When BaMg4Ag2 (space group P42/mnm) is calculated with DFT-r2SCAN, the imaginary dielectric function ε_2 (interband only) at 0.5 eV is 67, the imaginary dielectric function ε_2 (interband only) at 0.75 eV is 51, the imaginary dielectric function ε_2 (interband only) at 1 eV is 42, the imaginary dielectric function ε_2 (interband only) at 1.25 eV is 29, the imaginary dielectric function ε_2 (interband only) at 1.5 eV is 23 and the imaginary dielectric function ε_2 (interband only) at 2 eV is 18. We ran r2SCAN+U+rVV10 on monoclinic Fe2AgTlI8 (space group C2/m) and found that its largest magnetic moment from the spin density integrated over an atomic sphere is 3.80 μB. When ScPd2Ge (space group Cmcm) is calculated with DFT-r2SCAN, the avg. Bader vol. (Sc) is 11.0 Å^3, the avg. Bader vol. (Pd) is 19.9 Å^3 and the avg. Bader vol. (Ge) is 15.6 Å^3. When cubic SnMnCs2Br6 (space group Fm-3m) is calculated with r2SCAN+U+rVV10, the shortest Mn–Br bond length is 2.67 Å, the shortest Sn–Br bond length is 2.90 Å and the shortest Cs–Br bond length is 3.94 Å.